Computed values

Cu8Al3 in C2/m
functional: r²SCAN
a-axis lattice constant: 8.255 angstrom
b-axis length: 3.560 angstrom
cell parameter along the c axis: 9.401 angstrom
crystal density: 7.329 g cm⁻³
mean NN distance: 2.550 angstrom
angle between the a and c axes of the conventional cell: 104.8 °

rhombohedral Ga2InBSb4 in R3m, No. 160
functional: r²SCAN
a-axis lattice constant: 4.258 angstrom
cell parameter along the c axis: 42.27 angstrom
crystal density: 5.645 g cm⁻³
mean NN distance: 2.545 angstrom
shortest In nearest-neighbour distance: 2.734 angstrom
distance from indium to the furthest atom in its first coordination sphere: 2.809 angstrom

rhombohedral Al3RhMg2 in R-3m, No. 166, 10 GPa
functional: r²SCAN
a-axis lattice constant: 5.103 angstrom
cell parameter along the c axis: 12.21 angstrom
crystal density: 4.207 g cm⁻³
mean NN distance: 2.644 angstrom

Tl2VSCl5 in I4mm, +3% biaxial strain in the (001) plane
functional: HSE06
a-axis lattice constant: 7.093 angstrom
cell parameter along the c axis: 9.766 angstrom
crystal density: 4.522 g cm⁻³
mean NN distance: 2.534 angstrom
shortest Cl nearest-neighbour distance: 2.311 angstrom
distance from chlorine to the furthest atom in its first coordination sphere: 2.502 angstrom

La6IrO12 in R-3, +2% biaxial strain in the (0001) plane
functional: r²SCAN
a-axis lattice constant: 10.51 angstrom
cell parameter along the c axis: 9.764 angstrom
crystal density: 6.497 g cm⁻³
mean NN distance: 2.214 angstrom
shortest La nearest-neighbour distance: 2.355 angstrom
distance from lanthanum to the furthest atom in its first coordination sphere: 2.824 angstrom

orthorhombic In4AgCuAu2Te8 in Amm2, No. 38
functional: r²SCAN
a-axis lattice constant: 9.025 angstrom
b-axis length: 9.040 angstrom
cell parameter along the c axis: 12.83 angstrom
crystal density: 6.491 g cm⁻³
mean NN distance: 2.717 angstrom
shortest Ag nearest-neighbour distance: 2.758 angstrom

double perovskite TaLa2NaO6, (001) biaxial strain, ε = -1%
functional: HSE06
a-axis lattice constant: 5.625 angstrom
b-axis length: 5.912 angstrom
cell parameter along the c axis: 9.973 angstrom
crystal density: 6.957 g cm⁻³
mean NN distance: 2.088 angstrom
shortest O nearest-neighbour distance: 1.972 angstrom

orthorhombic CoZrGe in Pnma, No. 62
functional: r²SCAN
a-axis lattice constant: 6.543 angstrom
b-axis length: 3.923 angstrom
cell parameter along the c axis: 7.172 angstrom
crystal density: 8.038 g cm⁻³
mean NN distance: 2.502 angstrom
shortest Zr nearest-neighbour distance: 2.730 angstrom